{"compound": "ScGaN2", "space_group": "Pmc21, orthorhombic", "method": "DFT (r2SCAN)", "formation energy from the elements [eV atom⁻¹]": -1.22}
{"compound": "SrMnGa2O6", "space_group": "P21/c, monoclinic", "method": "r²SCAN+U", "formation energy from the elements [eV atom⁻¹]": -2.29}
{"compound": "AgZn3ScSe5", "space_group": "P3m1, trigonal", "method": "r²SCAN+rVV10", "formation energy from the elements [eV atom⁻¹]": -0.99}
{"compound": "Li2Mn2GaTe5", "space_group": "P1, triclinic", "method": "DFT (r2SCAN)", "formation energy from the elements [eV atom⁻¹]": -0.65}